tetragonal rubidium iron fluoride Rb2FeF5 in No. 123
functional: r²SCAN+U shifted to the HSE06 gap
refractive index at 589 nm (E ⊥ c): 1.45
refractive index along the c axis at 589 nm: 1.44

monoclinic cesium strontium chromium sulfide CsSrCrS4 in No. 11
functional: r²SCAN+rVV10
magnetization M: 0.14 μ_B/atom

orthorhombic intermetallic Y2PtAgGa4 in No. 38
functional: r2SCAN
number of 4s electrons per gallium atom in filled states: 1.1
centre of gravity of the occupied Ga 4s states with respect to the Fermi energy: -6.95 eV
number of 4p electrons per gallium atom in filled states: 2.3
centre of gravity of the occupied Ga 4p states with respect to the Fermi energy: -3.21 eV

tetragonal intermetallic Zr3TiPd2 in No. 99
functional: r2SCAN
principal EFG component Vzz at the Ti site: 2.05 ×10²¹ V/m²
Ti quadrupolar asymmetry parameter ηQ: 0.00
Ti quadrupolar coupling magnitude: 12.3 MHz
max. NQR freq. (Ti): 2.63 MHz

trigonal potassium sodium neptunium chloride KNaNpCl6 in No. 163
functional: r²SCAN+rVV10
Js: 0.13 T

Rb2SnF6 in P-3m1
functional: r2SCAN
number of 2p electrons per fluorine atom in filled states: 5.7
centre of gravity of the occupied F 2p states with respect to the top of the valence band: -0.90 eV

rhombohedral lithium neptunium bromide LiNpBr6 in No. 148
functional: r²SCAN+U
number of 6d electrons per neptunium atom in filled states: 2.4
number of 5f electrons per neptunium atom in filled states: 3.8
centre of gravity of the occupied Np 5f states with respect to the top of the valence band: -1.15 eV
number of 4p electrons per bromine atom in filled states: 5.2
centre of gravity of the occupied Br 4p states with respect to the top of the valence band: -1.25 eV

orthorhombic O4TeZn in No. 60
functional: HSE06
theoretical band gap: 2.43 eV

hexagonal RbCmS2 in No. 194
functional: r²SCAN+rVV10
centre of gravity of the occupied S 3p states with respect to the top of the valence band: -1.58 eV

cubic perovskite Cl3CsEu
functional: r²SCAN+rVV10
average Bader charge of Cs: 0.90 e
average Bader charge of Eu: 1.57 e
average Bader charge of Cl: -0.82 e

tetragonal intermetallic Sr5Mg4In in No. 123
functional: r2SCAN
unscreened plasma energy of the conduction electrons: 4.12 eV
lowest principal unscreened plasma frequency: 3.67 eV
lowest plasmon frequency: 9.45 eV
plasmonic FOM (−Re ε/Im ε) at 633 nm: 0.35
total solar absorptance of an opaque surface: 35 %
visible light transmittance of a 10 nm film: 37 %

rhombohedral intermetallic Ti4Rh3 in No. 148
functional: r2SCAN
electronic DOS at the Fermi energy: 0.90 per eV per atom

orthorhombic FH3O4PRb in No. 33
functional: HSE06
theoretical smallest direct band-gap energy Eg,dir: 7.75 eV
theoretical energy gap including spin-orbit interaction: 7.61 eV

orthorhombic manganese cobalt germanide Mn3Co4Ge6 in No. 35
functional: r2SCAN
d(log moment)/d(log volume): 1.21
inverse volume compressibility: 142 GPa

rhombohedral bismuth scandium sulfide Bi3ScS6 in No. 148
functional: r²SCAN+rVV10
valence-band hole effective mass within the ab plane: 1.4 m0
effective hole mass along the crystallographic c axis: 1.3 m0

Fe6AlSi5 in Immm
functional: r2SCAN
shortest Fe–Si bond length: 2.35 angstrom
shortest Fe–Al bond length: 2.40 angstrom

monoclinic B10GdLa2O19 in No. 5
functional: r²SCAN shifted to the HSE06 gap
direct absorption onset at α = 1 μm⁻¹: 3.75 eV
theoretical absorption edge offset above Eg: 1.02 eV
direct absorption onset at α = 10 μm⁻¹: 7.28 eV
α_dir(589 nm): 0.00 per μm
ideal solar cell efficiency for a 0.5 μm thick absorber with direct absorption only: 0.3 %

CaPb2UO6 in P21/c
functional: HSE06
theoretical smallest direct band-gap energy Eg,dir: 3.29 eV
theoretical energy gap including spin-orbit interaction: 3.03 eV
theoretical minimum direct band gap with spin-orbit coupling: 3.08 eV

BaSr4In2 in R-3m
functional: r2SCAN
remark: metallic, and in good metals electrons carry most of the heat
ratio of bulk to shear moduli (K/G): 1.79
longitudinal sound velocity vL: 2.99 km s⁻¹
transverse speed of sound: 1.69 km s⁻¹
average speed of sound: 1.88 km s⁻¹
Debye temp.: 161 K
minimum phonon thermal conductivity: 0.29 W m-1 K-1

rhombohedral Ba2FN in No. 160
functional: r2SCAN
energy separation between the two highest valence bands: 0.01 eV

cubic mercury protactinium fluoride HgPaF6 in No. 225
functional: r2SCAN
shortest Pa–F bond length: 2.10 angstrom
shortest Hg–F bond length: 2.63 angstrom

rhombohedral Al2B2BaO7 in No. 155
functional: r2SCAN
electron DOS effective mass: 0.54 m0
effective density of states at the conduction band edge at room temperature: 1e+19 per cm³
energy separation to the next conduction band: 1.47 eV
mh*: 7.4 m0
density of states effective mass of holes: 17 m0
300 K effective density of valence-band states NV: 1.8e+21 per cm³

tetragonal gold gallium tin antimonide Au4GaSnSb2 in No. 139
functional: r2SCAN
E_f: -0.05 eV per atom

hexagonal intermetallic Y3IrAg2In3 in No. 189
functional: r2SCAN
ωp: 3.41 eV
Fermi velocity vF (rms): 3.88 ×10⁵ m/s
interconnect figure of merit ρλ: 18.0 ×10⁻¹⁶ Ω m²
lowest free-carrier plasma energy: 2.63 eV
ωp,max: 4.59 eV
electrical resistivity times electron mean free path (ρ·λ) for transport along the best axis: 9.55 ×10⁻¹⁶ Ω m²

Zr2RuSi2 in C2/m
functional: r2SCAN
shortest Ru–Si bond length: 2.34 angstrom
shortest Zr–Si bond length: 2.74 angstrom

Mg4NiAu3 in P4/mmm
functional: r2SCAN
elastic stiffness constant C11: 113 GPa
elastic stiffness constant C12: 83.9 GPa
elastic stiffness constant C13: 82.7 GPa
elastic stiffness constant C33: 122 GPa
elastic stiffness constant C44: 60.5 GPa
elastic stiffness constant C66: 62.7 GPa

cubic intermetallic BaMg2 in No. 227
functional: r2SCAN
dNN(Mg–Mg): 3.31 angstrom
shortest Ba–Mg bond length: 3.88 angstrom

trigonal CrITe in No. 156
functional: r²SCAN+rVV10
electron DOS effective mass: 1.9 m0
effective density of states at the conduction band edge at room temperature: 6.4e+19 per cm³
ΔE to next CB (same spin): 0.06 eV
energy separation to the opposite-spin conduction band minimum: 1.08 eV
mh*: 0.80 m0
density of states effective mass of holes: 1.5 m0

tetragonal intermetallic TiMoSn4 in No. 140
functional: r2SCAN
bulk elastic modulus: 105 GPa

tetragonal scandium magnesium manganese carbide Sc2MgMnC in No. 123
functional: r2SCAN
interband imaginary permittivity ε″ at 0.5 eV: 25
interband imaginary permittivity ε″ at 0.75 eV: 16
interband imaginary permittivity ε″ at 1 eV: 20
interband imaginary permittivity ε″ at 1.25 eV: 22
interband imaginary permittivity ε″ at 1.5 eV: 23
interband imaginary permittivity ε″ at 2 eV: 18

TiI2Cl in Cmcm
functional: r²SCAN+U+rVV10
mean atomic volume: 33.3 Å³/atom

monoclinic CaO12P4Sn in No. 15
functional: r2SCAN
⟨V_Bader⟩(Ca): 12.2 Å³
⟨V_Bader⟩(Sn): 19.3 Å³
⟨V_Bader⟩(P): 3.0 Å³
⟨V_Bader⟩(O): 17.7 Å³